formula & functional & result \\
\hline
N(NH2) insertion into H3Si-SiH3 & ωB97M-V (Psi4) & barrier to insertion 10.63 kJ mol⁻¹; ΔrE -289.75 kJ mol⁻¹; singlet-triplet energy gap ΔEST of the attacker 63.27 kJ mol⁻¹ \\
B(OH) insertion into H3C-SnH3 & MP2 (Psi4, basis: jun-cc-pV(Q+d)Z) & barrier to insertion 93.85 kJ mol⁻¹; ΔrE -247.33 kJ mol⁻¹; singlet-triplet energy gap ΔEST of the attacker 274.55 kJ mol⁻¹ \\
SiH(OH) insertion into H3Si-SnH3 & OrbMol (a learned potential, on PBE0 structures) & barrier to insertion 31.93 kJ mol⁻¹; ΔrE -154.43 kJ mol⁻¹; singlet-triplet energy gap ΔEST of the attacker 178.46 kJ mol⁻¹ \\
insertion channel of the SiHCl + H3Si-Cl reaction & CCSD(T) at the basis limit & barrier to insertion 14.38 kJ mol⁻¹; ΔrE -189.90 kJ mol⁻¹ \\
BCl insertion into H3Si-SiH3 & HSE06 (PySCF) & barrier to insertion 35.30 kJ mol⁻¹; ΔrE -233.99 kJ mol⁻¹; singlet-triplet energy gap ΔEST of the attacker 203.46 kJ mol⁻¹ \\
Ge(NH2)(CH3) insertion into H3C-SiH3 & OrbMol (a learned potential, on PBE0 structures) & barrier to insertion 131.66 kJ mol⁻¹; ΔrE -74.14 kJ mol⁻¹ \\
Ga(NH2) insertion into H3Si-SnH3 & MP2 (PySCF) & barrier to insertion 101.65 kJ mol⁻¹; ΔrE -78.09 kJ mol⁻¹ \\
In(CH3) insertion into ClH2Si-SnH3 & MP2 (PySCF, basis: jun-cc-pV(Q+d)Z) & barrier to insertion 57.69 kJ mol⁻¹; ΔrE -67.59 kJ mol⁻¹; singlet-triplet energy gap ΔEST of the attacker 203.89 kJ mol⁻¹ \\
SiHCl insertion into H3Si-SiH3 & CCSD(T) at the basis limit & barrier to insertion 22.90 kJ mol⁻¹; ΔrE -186.19 kJ mol⁻¹; singlet-triplet energy gap ΔEST of the attacker 148.18 kJ mol⁻¹ \\
SiHCl insertion into H3Si-OSiH3 & OrbMol (a learned potential, on PBE0 structures) & barrier to insertion -4.21 kJ mol⁻¹; ΔrE -189.36 kJ mol⁻¹ \\
SiCl2 insertion into H3Si-SnH3 & HSE06 (PySCF) & barrier to insertion 54.95 kJ mol⁻¹; ΔrE -137.66 kJ mol⁻¹; singlet-triplet energy gap ΔEST of the attacker 201.92 kJ mol⁻¹ \\
AlCl insertion into H3Si-SiF3 & OrbMol (a learned potential, on PBE0 structures) & barrier to insertion 123.73 kJ mol⁻¹; ΔrE -50.73 kJ mol⁻¹; singlet-triplet energy gap ΔEST of the attacker 100.79 kJ mol⁻¹ \\
BCl insertion into H3Si-GeH3 & CCSD(T) at the basis limit & barrier to insertion 57.58 kJ mol⁻¹; ΔrE -207.87 kJ mol⁻¹; singlet-triplet energy gap ΔEST of the attacker 247.59 kJ mol⁻¹ \\
GaBr insertion into H3C-SiH3 & OrbMol (a learned potential, on PBE0 structures) & barrier to insertion 217.52 kJ mol⁻¹; ΔrE -3.37 kJ mol⁻¹; singlet-triplet energy gap ΔEST of the attacker 149.92 kJ mol⁻¹ \\
GaCl insertion into H3Si-SnH3 & HSE06 (PySCF) & barrier to insertion 155.99 kJ mol⁻¹; ΔrE -25.91 kJ mol⁻¹; singlet-triplet energy gap ΔEST of the attacker 345.41 kJ mol⁻¹ \\
the insertion of Ga(NH2) into H3Si-SiH3 & MP2 (PySCF) & barrier to insertion 134.76 kJ mol⁻¹; ΔrE -63.16 kJ mol⁻¹ \\